| Formula | Space group | Functional | Result |
|---|---|---|---|
| titanium phosphide Ti<sub>7</sub>P<sub>4</sub> | C2/m, #12 | DFT (r2SCAN) | stiffness matrix element C<sub>46</sub> 8.4 GPa |
| SmMo<sub>2</sub>SbO<sub>9</sub> | C2/c, #15 | DFT (r2SCAN) | stiffness matrix element C<sub>46</sub> 0.8 GPa |
| LaPd<sub>4</sub>CuIn<sub>2</sub> intermetallic | R-3m, #166 | DFT (r2SCAN) | stiffness matrix element C<sub>11</sub> 149 GPa; stiffness matrix element C<sub>12</sub> 110 GPa; stiffness matrix element C<sub>13</sub> 79.1 GPa; stiffness matrix element C<sub>33</sub> 113 GPa; stiffness matrix element C<sub>44</sub> 15.3 GPa; stiffness matrix element C<sub>14</sub> -11.5 GPa |
| Ba<sub>12</sub>Zn<sub>6</sub>Al intermetallic | Im-3, #204 | DFT (r2SCAN) | stiffness matrix element C<sub>11</sub> 23.1 GPa; stiffness matrix element C<sub>12</sub> 9.5 GPa; stiffness matrix element C<sub>44</sub> 7.7 GPa |
| Sr<sub>2</sub>MgIn intermetallic | Cmcm, #63 | DFT (r2SCAN) | stiffness matrix element C<sub>44</sub> 28.0 GPa; stiffness matrix element C<sub>55</sub> 9.3 GPa; stiffness matrix element C<sub>66</sub> 13.2 GPa |
| MnIr<sub>5</sub> intermetallic | P2/m, #10 | DFT (r2SCAN) | stiffness matrix element C<sub>46</sub> 39.2 GPa |
| Zr<sub>2</sub>ON<sub>2</sub> | P1, #1 | DFT (r2SCAN) | stiffness matrix element C<sub>24</sub> 0.6 GPa; stiffness matrix element C<sub>25</sub> 0.0 GPa; stiffness matrix element C<sub>26</sub> -6.2 GPa; stiffness matrix element C<sub>34</sub> -0.5 GPa; stiffness matrix element C<sub>35</sub> 1.0 GPa; stiffness matrix element C<sub>36</sub> 6.2 GPa |
| VW<sub>4</sub>Mo<sub>2</sub> intermetallic | P-1, #2 | DFT (r2SCAN) | stiffness matrix element C<sub>45</sub> -11.3 GPa; stiffness matrix element C<sub>46</sub> -18.1 GPa; stiffness matrix element C<sub>56</sub> -0.9 GPa |
| Pd6S | P-31c | DFT (r2SCAN) | stiffness matrix element C<sub>11</sub> 215 GPa; stiffness matrix element C<sub>12</sub> 140 GPa; stiffness matrix element C<sub>13</sub> 130 GPa; stiffness matrix element C<sub>33</sub> 170 GPa; stiffness matrix element C<sub>44</sub> 44.1 GPa; stiffness matrix element C<sub>15</sub> -26.0 GPa |
| copper nickel oxide Cu<sub>2</sub>NiO<sub>3</sub> | Pmmn, #59 | r2SCAN+U | stiffness matrix element C<sub>11</sub> 375 GPa; stiffness matrix element C<sub>12</sub> 98.0 GPa; stiffness matrix element C<sub>13</sub> 93.5 GPa; stiffness matrix element C<sub>22</sub> 177 GPa; stiffness matrix element C<sub>23</sub> 71.9 GPa; stiffness matrix element C<sub>33</sub> 155 GPa |
| titanium gold arsenide Ti<sub>6</sub>AuAs<sub>2</sub> | P-62m, #189 | DFT (r2SCAN) | stiffness matrix element C<sub>11</sub> 252 GPa; stiffness matrix element C<sub>12</sub> 109 GPa; stiffness matrix element C<sub>13</sub> 99.5 GPa; stiffness matrix element C<sub>33</sub> 199 GPa; stiffness matrix element C<sub>44</sub> 85.8 GPa |
| lanthanum platinum aluminum silicide La<sub>2</sub>PtAl<sub>6</sub>Si<sub>4</sub> | R-3m, #166 | DFT (r2SCAN) | stiffness matrix element C<sub>11</sub> 163 GPa; stiffness matrix element C<sub>12</sub> 50.7 GPa; stiffness matrix element C<sub>13</sub> 51.4 GPa; stiffness matrix element C<sub>33</sub> 156 GPa; stiffness matrix element C<sub>44</sub> 46.7 GPa; stiffness matrix element C<sub>14</sub> 13.0 GPa |
| rankinite (Ca<sub>3</sub>Si<sub>2</sub>O<sub>7</sub>) | - | DFT (r2SCAN) | stiffness matrix element C<sub>11</sub> 171 GPa; stiffness matrix element C<sub>12</sub> 64.7 GPa; stiffness matrix element C<sub>13</sub> 68.5 GPa; stiffness matrix element C<sub>22</sub> 153 GPa; stiffness matrix element C<sub>23</sub> 59.7 GPa; stiffness matrix element C<sub>33</sub> 133 GPa |
| lanthanum nitride La<sub>6</sub>N<sub>5</sub> | C2/m, #12 | DFT (r2SCAN) | stiffness matrix element C<sub>44</sub> 50.8 GPa; stiffness matrix element C<sub>55</sub> 52.8 GPa; stiffness matrix element C<sub>66</sub> 53.3 GPa; stiffness matrix element C<sub>15</sub> -1.7 GPa; stiffness matrix element C<sub>25</sub> 1.8 GPa; stiffness matrix element C<sub>35</sub> -0.5 GPa |
| Ag2AlGeS4 | I-4 | DFT (r2SCAN) | stiffness matrix element C<sub>16</sub> -5.5 GPa |
| YRhZn<sub>3</sub> intermetallic | P2<sub>1</sub>/m, #11 | DFT (r2SCAN) | stiffness matrix element C<sub>11</sub> 125 GPa; stiffness matrix element C<sub>12</sub> 58.3 GPa; stiffness matrix element C<sub>13</sub> 98.2 GPa; stiffness matrix element C<sub>22</sub> 154 GPa; stiffness matrix element C<sub>23</sub> 77.4 GPa; stiffness matrix element C<sub>33</sub> 122 GPa |